DFT results

Crystal & Space group & Case & Functional & Remark & Result \\
\hline
GaAl$_{3}$AsSb$_{3}$ & R3m & (11-20) slab, 10.8 Å slab & r2SCAN+rVV10 & - & calculated E$_{g}$^dir 1.123 eV \\
3R-GaSe & - & isolated sheet, 2 monolayers & r2SCAN+D3(BJ) & - & electron effective mass m* 0.15 m0 \\
SbInSeTe$_{2}$ & - & V$_{Te}^{×}$ center (next to 3 Sb) in a sheet, 35 atoms/cell & PBEsol & doubtful: the k-points may have missed a band edge, or a crossing of bands & calculated widest DOS gap near the Fermi level E$_{F}$ 0.209 eV; calculated energy gap between occupied and unoccupied states 0.209 eV \\
C40 TaSi2 & P6222 & (0001) surface, 8.7 Å film & LDA & - & mean distance to the closest neighbouring atom 2.559 Å; z$_{max}$ − z$_{min}$ of the slab's atomic positions 6.667 Å; shortest nearest-neighbor distance 2.510 Å \\
triclinic BPSO3 & P1, #1 & - & MACE-MPA-0 (machine-learned potential) & - & incompressibility 49 GPa \\
LiCuO & I4/mmm & (110) slab, 18.1 Å slab & RPBE & - & VBM depth below vacuum 3.82 eV \\
ZrTiSi$_{2}$ & Pmc2$_{1}$ & In$_{Si}$ center (next to 2 Si, 3 Ti and 4 Zr), 1 of 16 replaced & PBEsol & - & near-Fermi-level density of states (DOS, window half-width ≈ 0.4 eV) 0.396 states/eV per atom \\
CoNiCu & C2/m & (100) slab, 12.2 Å slab & LDA & - & near-Fermi-level density of states (DOS, window half-width ≈ 0.2 eV) 1.186 states/eV per atom; DOS spin polarization near E$_{F}$ -67.27 %; largest local magnetic moment (spin contribution) 1.628 μ_B \\